formula  symmetry  system  method  remark  Arrhenius activation energy at 300 °C of the net-transport (not tracer) diffusivity of V (in the basal plane) [eV]  log10 of the net-transport (not tracer) diffusivity of V in cm²/s at 100 °C (in the basal plane)  log10 of the net-transport (not tracer) diffusivity of V in cm²/s at 300 °C (in the basal plane)  log10 of the net-transport (not tracer) diffusivity of V in cm²/s at 400 °C (in the basal plane)
VSi2  P6222  at stoichiometry  RPBE + transition-state theory with r²SCAN vibrations  the same calculation in r2SCAN missed its lab check on diffusion in compounds; leaves out a mechanism that could be faster; a lower path may exist  6.44  -85.5  -55.2  -46.8